DFT results

| formula | symmetry | case | method | remark | result |
|---|---|---|---|---|---|
| (010)-oriented monoclinic InGaN2 surface | Cm | 5.0 Å thick film | PBEsol | - | EA 4.75 eV |
| triclinic LaBN2 | P-1 | sulfur atom occupying a nitrogen lattice site (site 5 of 6), site fraction 1/12 | PBEsol | - | substitutional energy 1.65 eV |
| monoclinic Ge2SeTe | Cm | bismuth atom occupying a tellurium lattice site, 25% bismuth, -1% biaxial epitaxial strain on (010), i.e. {11-20} referred to the hexagonal parent cell | LDA | - | calculated largest energy gap near the Fermi level 0.220 eV; calculated energy separation between the highest filled and lowest empty states 0.000 eV |
| (100)-oriented orthorhombic Ag2GeS3 surface | Cmc21 | 11.7 Å thick film | r²SCAN | doubtful: it includes the strain energy of another functional's geometry | E_surf 0.18 J/m^2 |